Q: What does DFT-r2SCAN give for a neutral H interstitial in Ge2SiC [Pmn21] (32-atom cell)?
A: The DOS within ~0.4 eV of E_F is 0.229 states/eV per atom.

Task: estimate the DFT-r2SCAN result for Nb3Al8 [C2/m].
Answer: DOS within ~0.4 eV of E_F 0.387 states/eV per atom

Task: estimate the DFT-r2SCAN result for the point defect Hf_{Nb}^{0} (site 2 of 2) in ordered Hf0.75Zr0.25NbN2 [P-6m2] (32-atom supercell).
Answer: DOS within ~0.4 eV of E_F 0.352 states/eV per atom

Q: What does DFT (LDA) give for the point defect P_{As}^{0} in ordered InP0.25As0.25Sb0.5 [R3m] (32-atom supercell) (remark: doubtful)?
A: The DOS within ~0.4 eV of E_F is 0.071 states/eV per atom.

Task: estimate the optB88-vdW result for PtCuAl3 [P3m1].
Answer: DOS within ~0.4 eV of E_F 0.213 states/eV per atom

Q: What does DFT (LDA) give for the point defect Vac_{Ta}^{0} in VTaSe4 [P-6m2] (24-atom supercell)?
A: The DOS within ~0.4 eV of E_F is 0.617 states/eV per atom, the spin polarization P close to the Fermi level is -8.12 %, the net spin magnetic moment per cell is 2.482 μB and the maximum spin magnetic moment on a single atom is 0.595 μB.

Q: What does DFT-PBEsol give for ordered Ni2Ge0.5Si0.5 [Pmn2_1]?
A: The DOS within ~0.4 eV of E_F is 0.437 states/eV per atom.

Task: estimate the DFT (LDA) result for Zr substituting for Ti (15-fold site) in Ti5Ge3 [P63/mcm] (1 in 20).
Answer: DOS within ~0.4 eV of E_F 0.723 states/eV per atom

Q: What does DFT-PBEsol give for the point defect Ag_{Cu} in CuAlSiSe4 [C2] (1 out of 6) (remark: doubtful)?
A: The DOS within ~0.4 eV of E_F is 0.287 states/eV per atom.

Q: What does r2SCAN+rVV10 give for the point defect Li_{i}^{0} in HfNbO4 [P-4m2] (24-atom supercell) (remark: doubtful)?
A: The DOS within ~0.4 eV of E_F is 0.569 states/eV per atom.

Task: estimate the DFT (LDA) result for the point defect V_{Mn}^{0} (12-fold site) in Mn6SnBi [P-6m2] (24-atom supercell).
Answer: DOS within ~0.4 eV of E_F 1.103 states/eV per atom, spin polarization P close to the Fermi level 9.98 %, net spin magnetic moment per cell 35.28 μB and maximum spin magnetic moment on a single atom 3.137 μB

Task: estimate the optB88-vdW result for the point defect As_{S} in PaSO [F-43m] (1 out of 8).
Answer: DOS within ~0.4 eV of E_F 1.753 states/eV per atom